At the HSE06-D3(BJ)//r2SCAN+rVV10 level, the etch step (*N)2(*NH)SiF + HCl(g) → (*N)(*NH)SiClF + *NH (HCl breaking the Si-N back bond (to *N)) on OH/NH-terminated β-Si3N4(0001) (6.0 OH/nm², 6.0 NH/nm²) (periodic slab with a lateral area of 1.50 nm²) (remark: r2SCAN+rVV10 missed its lab check on barriers; the surface is metastable, as it has a lower form) shows an activation energy from the adsorbed state of 1.58 eV, a ΔE_TS vs. isolated reactants of 1.28 eV, a reverse barrier from an intermediate of 0.17 eV and an effective activation energy E_a,eff (greatest rise from any state to any later state) of 1.58 eV.
At the ωB97M-V//r2SCAN+rVV10 level, the reaction Si-H* + Hf(NEtMe)4 → Si-Hf(NEtMe)3* + HNEtMe (Hf(NEtMe)4 = tetrakis(ethylmethylamido)hafnium) on silicon (100) surface, 2×1 dimer reconstruction, with one hydrogen atom on each dimer atom (lateral cell area: 1.18 nm²) (remark: r2SCAN+rVV10 missed its lab check on barriers; crowded by its periodic images) shows an activation barrier from the adsorbed state of 0.85 eV and a saddle-point energy relative to the isolated reactants of -0.15 eV.
According to rev-vdW-DF2 on r2SCAN+rVV10 geometries, the reaction Ti-O + H2O → Ti-OH + H-O of one molecule with one Ti-O bond in a-TiO2 (scission of a representative 2.02 Å bond, with 6 O around the attacked titanium and 3 Ti around the leaving oxygen, whose other bonds lie 101° and 138° from it) (remark: barely checked against measurements; a learned potential made the glass; other bonds change too; probably about 0.2 eV too low, to judge by coupled cluster on molecules; the search is unsure in glasses with a metal; includes the molecule's move from another atom, where it may react more easily; the attacked bond doesn't fully break; a higher saddle may lie on the way) has an activation energy E_a from the lowest-energy pre-reaction state at the bond of 0.48 eV.
According to HSE06-D3(BJ)//r2SCAN+rVV10, the reaction O-Si(nPr)(OMe)2* + H2O + H2O → O-Si(nPr)(OH)(OMe)* + MeOH + H2O (co-reactant's ligand exchange; following O-H* + Si(nPr)(OMe)3 → O-Si(nPr)(OMe)2* + MeOH; the grafted Si is bonded to one O of the surface) on α-cristobalite SiO2(101) surface with a single-silanol density of 4.9 nm⁻² (1.63 nm² slab cell) (remark: r2SCAN+rVV10 missed its lab check on barriers) has an activation energy from the adsorbed state of 1.46 eV, an energy of the transition state above the separated reactants of 0.27 eV, an activation energy of the reverse reaction starting from the adsorbed products of 1.20 eV and an energetic span of the reaction path, desorption included (largest rise from any state to a later one) of 1.46 eV.
At the RPBE//r2SCAN+rVV10 level, the etch step ClF3(g) → ClF2 (near the surface, with no covalent bond to it) + F (on 1 S), where the ClF2 is held as an anion (ClF3 breaking its Cl-F bond) on monolayer MoS2 (1.40 nm² cell) (remark: not checked against measurements) shows an activation energy from the adsorbed state of 0.16 eV, a ΔE_TS (relative to the separated reactants) of 0.23 eV, a reverse barrier of 0.05 eV and a max_(i<j) (E_j − E_i) along the reaction path of 0.23 eV.
At the optB88-vdW//r2SCAN+rVV10 level, the reaction C2H3O2* + H2 → AcOH + H* at a full inhibitor layer of acetic acid (bound by AcOH + OH* → C2H3O2* + H2O; 3.9 per nm²) on OH-terminated amorphous Ta2O5 (4.7 OH nm⁻²) (lateral cell area: 1.27 nm²) (remark: r2SCAN+rVV10 missed its lab check on layers' densities and losses; one patch of a glass that a learned potential made; the reference surface relaxed to a lower form; the slab has a lower form) shows an activation barrier from the adsorbed state of 0.92 eV, a saddle-point energy relative to the isolated reactants of 0.80 eV, an adsorbed-product state energy with respect to the isolated reactants of 0.80 eV, a ΔE, separated reactants → separated products of 1.98 eV and an energy required to desorb the gaseous product of 1.18 eV.
At the RPBE//r2SCAN+rVV10 level, the reaction OMe* + H* → MeOH (ligand's removal by adsorbed hydrogen; following MeOH → OMe* + H*) on uncovered W(110) surface (1.13 nm² slab cell) (remark: not checked against measurements) shows an activation energy of 1.65 eV, an activation energy of the reverse reaction starting from the adsorbed products of 0.25 eV and an energetic span of the reaction path, desorption included (largest rise from any state to a later one) of 1.65 eV.
According to r2SCAN+rVV10, the reaction NH2* + aniline → NHPh* + NH3 (surface group's replacement) on amorphous Si2N2O with 1.7 NH2, 3.4 OH and 3.4 NH per nm² (periodic cell with a 1.18 nm² cross section) (remark: not checked against measurements; a higher saddle may lie on the way; its edge-sharing tetrahedra may be unusually reactive; one patch of a glass that a learned potential made) has an activation energy from the adsorbed state of 1.60 eV, a ΔE_TS (vs. separated reactants) of 0.73 eV, an E_a,rev (from adsorbed products) of 1.38 eV and an overall barrier for reaction and desorption, taken as the largest uphill energy difference from any earlier to any later state of 1.60 eV.
At the optB88-vdW//r2SCAN+rVV10 level, the reaction H2 → H* + H* on 1 ML H(fcc)/Co(0001) (lateral cell area: 0.84 nm²) (remark: r2SCAN+rVV10 missed its lab check on barriers) shows an activation barrier from the adsorbed state of 1.50 eV and a saddle-point energy relative to the isolated reactants of 1.44 eV.
At the rev-vdW-DF2//r2SCAN+rVV10 level, the ligand transfer F* + Al(CH3)3 → CH3* + AlF(CH3)2, which hands CH3 to the added Zr atom (originally bonded to 6 F) on β-ZrF4(100) with one added ZrF4 unit (1.54 nm² cell) (remark: r2SCAN+rVV10 missed its lab check on barriers; a lower path may exist) shows an activation energy from the adsorbed state of 0.56 eV, a ΔE_TS (relative to the separated reactants) of -0.49 eV and an E_a,rev (from the adsorbed products) of 0.86 eV.
According to RPBE//r2SCAN+rVV10, the reaction SiH2(g) + H* → SiH3* (insertion in a surface bond) at a surface Ga atom on H-covered GaN(0001) (H on three top atoms in four, 1.05 nm² cell) (remark: not checked against measurements) has an activation energy from the adsorbed state of 0.49 eV and a reverse barrier of 1.51 eV.
According to HSE06-D3(BJ)//r2SCAN+rVV10, the etch step (*C)3Si(OH) + HF(g) → (*C)2SiF(OH) + *CH (HF breaking the Si-C back bond) on 4H-SiC(0001), with one OH on each top Si atom (0.98 nm² cell) (remark: r2SCAN+rVV10 missed its lab check on barriers; on the hexagonally stacked one of this polytype's two terraces) has an activation energy from the adsorbed state of 3.58 eV, a ΔE_TS vs. isolated reactants of 3.10 eV and a reverse barrier of 1.54 eV.